Calculated properties

Q: What does SCAN give for Na$_{2}$ZrMoO$_{6}$ [R3, #146] (remark: doubtful: it includes the strain energy of another functional's geometry)?
A: The energy of formation is -2.67 eV per atom.

Task: estimate the rev-vdW-DF2 result for RhCo [P-6m2] (+1% biaxial strain in the (0001) plane).
Answer: density of states within about 0.2 eV of the Fermi level 1.252 states/eV per atom, mean Fermi velocity 3.299 10⁵ m/s, spin polarisation near the Fermi level -6.70 %, largest spin moment on one atom 1.872 μB, energy relative to the unstrained cell 3.499 meV/atom and mean in-plane stress, positive in tension 4.590 GPa